Computed values

Ba4CoTaO8 (Cmmm) was studied in HSE06 hybrid DFT, where its theoretical lowest direct bandgap equals 3.16 eV and its theoretical energy gap including spin-orbit interaction equals 3.08 eV.

Within HSE06 hybrid DFT, CeMgTcN3 (P21/m) is found to have a theoretical lowest direct bandgap of 0.98 eV and a theoretical energy gap including spin-orbit interaction of 0.91 eV.

In2CrF5 (P-1) was studied in HSE06 hybrid DFT, where its theoretical lowest direct bandgap equals 1.62 eV.

Within r2SCAN+U+rVV10, HgCoBr4 (P-42c, no. 112) is found to have a theoretical lowest direct bandgap of 2.09 eV and a theoretical energy gap including spin-orbit interaction of 2.05 eV.

Mn3(P2O7)2 (P1, no. 1) was studied in HSE06 hybrid DFT, where its theoretical lowest direct bandgap equals 1.47 eV.

ordered ZnGeAs0.5P1.5 (C2, no. 5) was studied in HSE06 hybrid DFT, where its theoretical lowest direct bandgap equals 1.94 eV and its theoretical energy gap including spin-orbit interaction equals 1.78 eV.

Ba4AsI5 (C2/m, no. 12) was studied in r2SCAN+rVV10, where its theoretical lowest direct bandgap equals 1.86 eV and its theoretical energy gap including spin-orbit interaction equals 1.78 eV.

SrPuO3 (Pnma) was studied in HSE06 hybrid DFT, where its theoretical lowest direct bandgap equals 2.61 eV.